Simulation summary

Calculations on monoclinic SrPb2O2Cl2 (space group C2/m) with r2SCAN (remark: doubtful) yield a hole mass (harmonic mean over directions) of 2.628 m_e.
Calculations on orthorhombic Cs2SnSe3 (space group Cmcm) with r2SCAN (remark: doubtful) yield a hole mass (harmonic mean over directions) of 0.611 m_e.